Simulation summary

HfSi2 in C2/c by optB86b-vdW → electronic DOS in a window of about ±0.4 eV centered on the Fermi energy 0.267 states/eV per atom
Al7In6 in R-3m, rhombohedral by mBEEF → electronic DOS in a window of about ±0.4 eV centered on the Fermi energy 0.384 states/eV per atom